Computed values

crystal & functional & thermodynamically stable charge state with the Fermi level at mid-gap [e] \\
\hline
Zn on Se's site in free-standing monolayer 2H-WSe2 & rev-vdW-DF2 & 0.00 \\
Fe_N defect in a freestanding h-BN monolayer & r²SCAN+rVV10 & 0.00 \\
monolayer penta-PdS2 (free-standing) containing F_S & r²SCAN+rVV10 & 0.00 \\